Simulation summary

crystal	system	theory	remark	core-level I 3d5/2 binding-energy shift (relative to I bonded to Si in gaseous SiI4) [eV]
bare Ge(100), with buckled dimers (p(2×2))	I atom (bonded to Ge of the surface; one of 2 alike) of reacted SiI4 (split into I2Si (on Ge) and 2 × I (on Ge)), coverage 0.78 per nm²	HSE06 ΔSCF on r²SCAN+rVV10 geometries	not checked against measurements; other products may be lower	-2.70